## magnesium vanadium bromide (Mg3VBr8) (R-3m)
HSE06 results
largest unsigned sphere-projected magnetic moment among vanadium sites: 2.59 μ_B

## BaMg2Cu intermetallic (Cmcm)
r²SCAN results
compression modulus: 27 GPa